Computed values

formula & space group & system & method & remark & result \\
\hline
TaRhRu$_2$ & I$\bar{4}$m2 & - & hybrid DFT (HSE06) & - & density of states within about 0.2 eV of the Fermi energy 0.662 states/eV per atom; mean carrier speed at the Fermi energy 5.528 10⁵ m/s \\
MoFe$_3$ & I4/mmm & - & SCAN+rVV10 & doubtful: it relaxed to a cell whose proportions differ from the given one's by over 8% & density of states within about 0.2 eV of the Fermi energy 0.802 states/eV per atom; mean carrier speed at the Fermi energy 3.755 10⁵ m/s; spin polarization near E$_F$ -27.12 %; maximum local spin moment 2.413 Bohr magnetons \\
Au$_2$NiIn & I$\bar{4}$m2 & - & BLYP & - & density of states within about 0.2 eV of the Fermi energy 0.475 states/eV per atom; mean carrier speed at the Fermi energy 6.822 10⁵ m/s \\
LaPtNi & Imma & - & r2SCAN+SOC & - & density of states within about 0.2 eV of the Fermi energy 0.490 states/eV per atom \\
TiZrZn$_2$ & Fm$\bar{3}$m & at the lattice parameters of HfZrZn$_2$ & hybrid DFT (HSE06) & - & density of states within about 0.2 eV of the Fermi energy 0.297 states/eV per atom \\
Ca2ZnY & P4mm & - & TPSS & - & density of states within about 0.2 eV of the Fermi energy 1.179 states/eV per atom; mean carrier speed at the Fermi energy 1.953 10⁵ m/s \\
Sc$_4$Au$_3$In & R$\bar{3}$m & - & hybrid DFT (HSE06) & - & density of states within about 0.2 eV of the Fermi energy 0.497 states/eV per atom; isotropic shear modulus μ (Hill approximation) 41.40 GPa; polycrystalline Young's modulus (Hill) 109.3 GPa; second-order elastic constant C$_{11}$ 165.5 GPa; second-order elastic constant C$_{12}$ 79.71 GPa; second-order elastic constant C$_{13}$ 59.57 GPa \\
MgYZn2Ga & I-4m2 & on the lattice of MgYZn2Pb & HSEsol & - & density of states within about 0.2 eV of the Fermi energy 0.444 states/eV per atom \\
ZrRhCo4 & F-43m & - & DFT (r2SCAN) & - & density of states within about 0.2 eV of the Fermi energy 0.828 states/eV per atom; spin polarization near E$_F$ -53.24 %; maximum local spin moment 1.859 Bohr magnetons \\
LaCu$_3$Si & P4mm & - & DFT (PBEsol) & - & density of states within about 0.2 eV of the Fermi energy 0.597 states/eV per atom; isotropic shear modulus μ (Hill approximation) 41.00 GPa; polycrystalline Young's modulus (Hill) 109.0 GPa; second-order elastic constant C$_{11}$ 185.6 GPa; second-order elastic constant C$_{12}$ 47.06 GPa; second-order elastic constant C$_{13}$ 81.55 GPa \\
TiTa$_2$Pt & Ama2 & - & HISS & - & density of states within about 0.2 eV of the Fermi energy 0.316 states/eV per atom \\
SnNI & P4/nmm & - & vdW-DF2 & - & density of states within about 0.2 eV of the Fermi energy 0.878 states/eV per atom \\